DFT results

According to r2SCAN meta-GGA, Ge1 I4 Zn1 (Cmcm) has a G-modulus of 11 GPa and a Young's modulus of elasticity of 27 GPa.

According to r2SCAN meta-GGA, B3 Cs1 Mg4 N6 (P2<sub>1</sub>/c) has a G-modulus of 19 GPa and a Young's modulus of elasticity of 51 GPa.